According to detailed balance with unit sticking on rev-vdW-DF2, HCl on the (110) surface of molybdenum (remark: this method missed its lab check on binding energies; some starts fell apart, so it may be short-lived) has a log10 of the desorption rate constant in s⁻¹ at 200 °C of 10.5, a log10 of the desorption rate constant in s⁻¹ at 300 °C of 11.1 and a log10 of the desorption rate constant in s⁻¹ at 400 °C of 11.4.